Computed values

* the reaction SiFN(CH3)2* → N(CH3)2* + SiF* on Si/Ti-terminated Ti5Si3(0001): harmonic transition-state theory on RPBE//rev-vdW-DF2 (remark: the program warned about an electronic state) log10 k_fwd (s⁻¹) at 200 °C -0.5, log10 k_fwd (s⁻¹) at 300 °C 2.0, log10 k_fwd (s⁻¹) at 400 °C 3.8, log10 of the reverse rate coefficient in s⁻¹ per surface site at 300 °C, for unit coverages of the reacting species 4.6
* the reaction COH* → CO* + H* on Al-terminated Ni2Al3(10-11): harmonic transition-state theory on RPBE//rev-vdW-DF2 log10 k_fwd (s⁻¹) at 200 °C -1.4, log10 k_fwd (s⁻¹) at 300 °C 1.0, log10 k_fwd (s⁻¹) at 400 °C 2.6, log10 of the reverse rate coefficient in s⁻¹ per surface site at 300 °C, for unit coverages of the reacting species -3.1
* reaction Ir(EtCp)(cod)* → Ir(cyclo[C(CHCH3)CHCHCHCH])(cod)* + H* on Ir(211) precovered with 7.7 NH per nm², 1.82 nm² cell, cod: 1,5-cyclooctadiene: harmonic transition-state theory on r2SCAN+rVV10//rev-vdW-DF2 (remark: the same calculation in rev-vdW-DF2 missed its lab check on clean surfaces' barriers; an adsorbed state may be short-lived; may be too fast, as any rise to the separated fragments isn't counted) log10 k_fwd (s⁻¹) at 200 °C 0.1, log10 k_fwd (s⁻¹) at 300 °C 2.3, log10 k_fwd (s⁻¹) at 400 °C 4.0
* reaction HMe-amd* → Me-amd* + H* on Al-terminated NiAl(100), HMe-amd: N,N'-dimethylacetamidine, Me-amd: N,N'-dimethylacetamidinate: harmonic transition-state theory on RPBE//rev-vdW-DF2 log10 k_fwd (s⁻¹) at 200 °C 3.9, log10 k_fwd (s⁻¹) at 300 °C 5.6, log10 k_fwd (s⁻¹) at 400 °C 6.8, log10 of the reverse rate coefficient in s⁻¹ per surface site at 300 °C, for unit coverages of the reacting species 1.3, log₁₀ of the surface reaction probability per collision from the gas phase at 300 °C -0.3
* the reaction CH3C(CH3)CH3* → CH3C(CH2)CH3* + H* on Si-terminated tetragonal WSi2(112) precovered with 7.2 N per nm², 1.24 nm² cell: harmonic transition-state theory on rev-vdW-DF2 (remark: this method missed its lab check on clean surfaces' barriers; the surface itself rearranges) log10 k_fwd (s⁻¹) at 200 °C -3.8, log10 k_fwd (s⁻¹) at 300 °C -0.9, log10 k_fwd (s⁻¹) at 400 °C 1.2, log10 of the reverse rate coefficient in s⁻¹ per surface site at 300 °C, for unit coverages of the reacting species 2.0
* reaction AlI3* → AlI2* + I* on Al-terminated θ-CuAl2(001) precovered with 3.8 (Cp) per nm², A = 1.83 nm²: harmonic transition-state theory on rev-vdW-DF2 (remark: this method missed its lab check on clean surfaces' barriers; the surface itself rearranges; the search may have missed a lower arrangement of the layer; no saddle, and the path may rise further; may be too fast, as any rise to the separated fragments isn't counted) log10 k_fwd (s⁻¹) at 200 °C -6.0, log10 k_fwd (s⁻¹) at 300 °C -2.9, log10 k_fwd (s⁻¹) at 400 °C -0.7
* the reaction CH2CHC* → CHCHC* + H* on Rh(100): harmonic transition-state theory on rev-vdW-DF2 (remark: this method missed its lab check on barriers) log10 k_fwd (s⁻¹) at 200 °C 6.3, log10 k_fwd (s⁻¹) at 300 °C 7.4, log10 k_fwd (s⁻¹) at 400 °C 8.2, log10 of the reverse rate coefficient in s⁻¹ per surface site at 300 °C, for unit coverages of the reacting species 7.5
* the reaction AlH2(acac)* → AlH2* + acac* on Al/Ru-terminated RuAl(110), acac: acetylacetonate: harmonic transition-state theory on rev-vdW-DF2 (remark: this method missed its lab check on barriers; only an estimate, as no saddle converged) log10 k_fwd (s⁻¹) at 200 °C -14.0, log10 k_fwd (s⁻¹) at 300 °C -9.7, log10 k_fwd (s⁻¹) at 400 °C -6.7, log10 of the reverse rate coefficient in s⁻¹ per surface site at 300 °C, for unit coverages of the reacting species 0.9, log₁₀ of the surface reaction probability per collision from the gas phase at 300 °C 0.0
* process Mo(NH)I(a) → Mo(HI)N(a) on a β-Mo2N(001) slab terminated by Mo/N: harmonic transition-state theory on r2SCAN+rVV10//rev-vdW-DF2 (remark: the same calculation in rev-vdW-DF2 missed its lab check on barriers; the program warned about an electronic state; a lower path, on which other bonds change too, may exist) log10 k_fwd (s⁻¹) at 200 °C -20.5, log10 k_fwd (s⁻¹) at 300 °C -14.6, log10 k_fwd (s⁻¹) at 400 °C -10.5
* MoF6(a) → MoF5(a) + F(a) on the Mo(110) surface with a preadsorbed aluminum density of 14.3 atoms/nm², A = 1.12 nm²: harmonic transition-state theory on rev-vdW-DF2 (remark: this method missed its lab check on clean surfaces' barriers; an adsorbed state may be short-lived; the saddle is mainly another motion than the bond's breaking; may be too fast, as any rise to the separated fragments isn't counted) log10 k_fwd (s⁻¹) at 200 °C 9.8, log10 k_fwd (s⁻¹) at 300 °C 10.1, log10 k_fwd (s⁻¹) at 400 °C 10.4
* the reaction Si2Cl6* → 2 SiCl3* on Ni-terminated δ-Ni2Si(100) (axes b < a < c) precovered with 13.4 Si per nm², 1.05 nm² cell: harmonic transition-state theory on r2SCAN+rVV10//rev-vdW-DF2 (remark: the same calculation in rev-vdW-DF2 missed its lab check on clean surfaces' barriers; a lower path, on which other bonds change too, may exist; only an estimate, as no saddle converged) log10 k_fwd (s⁻¹) at 200 °C 2.9, log10 k_fwd (s⁻¹) at 300 °C 4.6, log10 k_fwd (s⁻¹) at 400 °C 5.8, log₁₀ of the surface reaction probability per collision from the gas phase at 300 °C -7.5
* reaction Ru(C2H5)Cp(CO)2* + O* → Ru(C2H5)(CO)2* + cyclo[CH(O)CHCHCHCH]* on Ru(0001) precovered with 7.5 O per nm², A = 1.59 nm²: harmonic transition-state theory on r2SCAN+rVV10//rev-vdW-DF2 (remark: the same calculation in rev-vdW-DF2 missed its lab check on clean surfaces' barriers; an adsorbed state may be short-lived; the barrier may be far too high, as the path may not begin at the reactant's lowest pose; the barrier may be too low, as DFT didn't follow the whole path; DFT didn't follow the whole path; may be too fast, as any rise to the separated fragments isn't counted) lg(k_f/s⁻¹) at 200 °C, site-normalised, unit coverages -18.0, lg(k_f/s⁻¹) at 300 °C, site-normalised, unit coverages -12.4, lg(k_f/s⁻¹) at 400 °C, site-normalised, unit coverages -8.4